trigonal Ga2CaO2Se2 (space group P-3m1, #164) by r2SCAN+rVV10 -> maximum eigenvalue of the hole effective-mass tensor 3.48 mₑ, splitting between the top two valence bands at the VBM 0.00 eV, minimum interband spacing to the next-higher band over near-edge electron states 0.78 eV, smallest separation ΔE_min to the next band for near-edge hole states 0.00 eV, mean valence-band hole mass parallel to the layers 0.62 mₑ
rhombohedral In2ZnGeO6 (space group R3, #146) by DFT (r2SCAN) -> conduction-band effective mass 0.22 mₑ